Ni segregated at the Σ3 (111)[1-10] symmetric tilt grain boundary in fcc Rh, lowest-energy site, one solute atom per 0.75 nm² | r2SCAN | distance from the Ni solute to the nearest Rh atom: 2.66 angstrom | atoms-in-molecules (AIM) charge of the Ni solute atom: 0.28 e | magnetic moment of the Ni solute (Hirshfeld): 0.91 μ_B | Voronoi cell volume of the Ni solute: 13.4 Å^3
Ni at the coincidence-site-lattice interface Rh(111)/bcc Ta(110), most stable solute site, one solute atom every 0.75 nm², 6:5 match of surface cells, rotated 19.5°, Ta strained -0.4% and -2.4% in-plane | r2SCAN (remark: an idealized interface, with no sites tried inside the Ta) | distance from the Ni solute to the nearest Rh atom: 2.62 angstrom | atoms-in-molecules (AIM) charge of the Ni solute atom: 0.25 e | magnetic moment of the Ni solute (Hirshfeld): 0.82 μ_B | Voronoi cell volume of the Ni solute: 13.5 Å^3